First-principles data

r²SCAN+rVV10 predicts that Mg3Te2Se (space group Cmc21) has an incompressibility of 42 GPa.
r²SCAN gives barium strontium cobalt nitride (BaSrCoN2) (space group C2/m) an incompressibility of 45 GPa.
r²SCAN+rVV10 predicts that ScTeSe (space group Cmcm) has a ρ_calc of 5.26 g/cc, an energy above the convex hull of competing phases of 68 meV/atom, a cohesion energy of 4.57 eV atom⁻¹ and a total density of states (TDOS) at EF of 0.20 per eV per atom.
r²SCAN+rVV10 gives I-Cu2WSe4 a ρ_calc of 6.33 g/cc, an energy above the convex hull of competing phases of 6 meV/atom and a cohesion energy of 4.29 eV atom⁻¹.
Meep, on r²SCAN predicts that BaPd2In2 intermetallic (space group P4/nmm) has a wire-grid polarizer extinction ratio at 248 nm of 14.9 dB and a wire-grid polarizer transmittance at 248 nm of 39 %.
r²SCAN gives scandium iron carbide (Sc3FeC4) (space group Immm) a spectrally averaged (400–700 nm) volume-normalised absorption of a small nanosphere in water of 14.7 μm² per μm³.
HSE06 with spin-orbit coupling where it matters, at 300 K predicts that pyrite-type SnO2 (space group Pa-3) has an electron density-of-states effective mass (HSE06) of 0.20 m₀.
r²SCAN gives OsSn (space group P213) an incompressibility of 188 GPa.
phonons alone in PBEsol, with the spins held in order, at 300 K gives manganese cobalt boride (Mn3Co20B6) (space group Fm-3m) a resistivity due to electron-phonon scattering at room temperature of 138.62 uOhm cm.
HSE gives copper indium gallium telluride (Cu2InGaTe4) (space group I-4) a ΔHf of -0.42 eV atom⁻¹.
r²SCAN+U predicts that sodium nickel oxide (Na4NiO4) (space group P-1) has a theoretical min. direct gap of 1.11 eV.
r²SCAN predicts that Gd2GaSbO7 (space group Imma) has a largest local moment of 6.84 Bohr magnetons, a saturation magnetic polarisation Js of 0.00 T and a ferromagnetic stabilization energy relative to the lowest competing magnetic order of -3 meV per magnetic atom.